Computed values

N bound to the Al vacancy in cubic nickel monoaluminide [Pm-3m] (N next to 2 Ni and 3 Al, one Ni atom moved from its own site to a site of Al) was studied in DFT-r2SCAN, where its d_min(N-Ni) equals 1.89 Å, its d_min(N-Al) equals 1.92 Å and its N offset from the closest perfect-lattice Ni position (a vacancy) equals 1.25 Å.